Within r²SCAN, the Pt-Ga-Sn compound Pt$_4$GaSn (P4/mmm, no. 123) is found to have a phonon resistivity ρ$_{ph}$ perpendicular to c at T = 300 K of 5.040 uOhm cm, a phonon-limited electrical resistivity ρ$_c$ at 300 K of 4.832 uOhm cm, an electron-phonon coupling constant λ of 0.258 and an electron mean free path at 300 K of 20.13 nm.
the W-Cu-Al compound W$_3$Cu$_2$Al$_3$ (P3m1, no. 156) was studied in r²SCAN, where its phonon resistivity ρ$_{ph}$ perpendicular to c at T = 300 K equals 63.11 uOhm cm, its phonon-limited electrical resistivity ρ$_c$ at 300 K equals 196.7 uOhm cm, its electron-phonon coupling constant λ equals 0.679 and its electron mean free path at 300 K equals 2.533 nm.
RuLaBN (P4/nmm, no. 129) was studied in PBEsol (remark: doubtful), where its phonon resistivity ρ$_{ph}$ perpendicular to c at T = 300 K equals 19.87 uOhm cm and its electron-phonon coupling constant λ equals 0.631.
the Ta-W compound Ta$_5$W$_3$ (P4/mmm, no. 123) was studied in PBEsol, where its phonon resistivity ρ$_{ph}$ perpendicular to c at T = 300 K equals 8.080 uOhm cm, its phonon-limited electrical resistivity ρ$_c$ at 300 K equals 13.87 uOhm cm, its electron-phonon coupling constant λ equals 0.498 and its electron mean free path at 300 K equals 8.094 nm.
Within r²SCAN, the Ba-Sr-Zn compound BaSrZn$_2$ (P4/mmm, no. 123) is found to have a phonon resistivity ρ$_{ph}$ perpendicular to c at T = 300 K of 28.37 uOhm cm, a phonon-limited electrical resistivity ρ$_c$ at 300 K of 39.68 uOhm cm, an electron-phonon coupling constant λ of 0.476 and an electron mean free path at 300 K of 5.518 nm.
Within r²SCAN, zinc vanadium gallium carbide (ZnV$_4$GaC$_2$) (P-6m2, no. 187) is found to have a phonon resistivity ρ$_{ph}$ perpendicular to c at T = 300 K of 30.45 uOhm cm, a phonon-limited electrical resistivity ρ$_c$ at 300 K of 113.4 uOhm cm, an electron-phonon coupling constant λ of 0.317 and an electron mean free path at 300 K of 5.235 nm.
Within r²SCAN, the Mo-Cu-Al compound Mo$_5$CuAl$_2$ (P-4m2, no. 115) is found to have a phonon resistivity ρ$_{ph}$ perpendicular to c at T = 300 K of 98.34 uOhm cm, a phonon-limited electrical resistivity ρ$_c$ at 300 K of 111.3 uOhm cm, an electron-phonon coupling constant λ of 0.893 and an electron mean free path at 300 K of 1.795 nm.
Within PBEsol, strontium gallium oxide (Sr$_2$GaO$_4$) (I4/mmm, no. 139) (remark: doubtful) is found to have a phonon resistivity ρ$_{ph}$ perpendicular to c at T = 300 K of 186.0 uOhm cm, a phonon-limited electrical resistivity ρ$_c$ at 300 K of 245.4 uOhm cm, an electron-phonon coupling constant λ of 0.724 and an electron mean free path at 300 K of 1.815 nm.